First-principles data

| Formula | System | Theory | Remark | E$_{B}$ for H relative to H_i 4.3 Å into a-Si$_{3}$N$_{4}$ (E$_{F}$ at Si VBM, E$_{B}$ > 0 bound) [eV] | H dissociation energy to an interstitial site 4.3 Å into a-Si$_{3}$N$_{4}$, E$_{F}$ at the silicon midgap (positive if bound) [eV] |
|---|---|---|---|---|---|
| hydrogen–nitrogen-vacancy complex in the vicinity of the Si(001)–Si$_{3}$N$_{4}$ interface | depth in a-Si$_{3}$N$_{4}$ = 0.3 Å, relative to interface 1 | DFT-HSE06 | one site in one model; the defect moves or rebonds away from this site; the passivant doesn't stay bonded at the defect; includes a wider rearrangement of the stack; not checked against measurements | -0.50 | -0.50 |